First-principles data

WC gives Ca2RuIrO6 in C2/m (remark: doubtful: it includes the strain energy of another functional's geometry) a ΔHf of -1.82 eV atom⁻¹. MS2 predicts that Zr2C in P-3m1, #164 (remark: doubtful: it includes the strain energy of another functional's geometry) has a ΔHf of -0.66 eV atom⁻¹.